compound	space group	case	theory	result
cubic PtSbSe	P213	(100) surface plane	RPBE	adsorption energy of C by RPBE 4.10 eV; adsorption energy of CH3 by RPBE 0.94 eV; adsorption energy of C less that of CH3 by RPBE 3.16 eV
tetragonal LuIr4B4	P42/nmc	(001) surface plane	RPBE	adsorption energy of C by RPBE 2.61 eV
monoclinic La2MgTiO6	P21/c	-	RPBE	adsorption energy of C by RPBE 5.05 eV
tetragonal TaMo2B2	P4/mbm	(201) surface plane, slab: large	RPBE	adsorption energy of C by RPBE 1.89 eV; adsorption energy of O by RPBE -1.45 eV; adsorption energy of C less that of O by RPBE 3.34 eV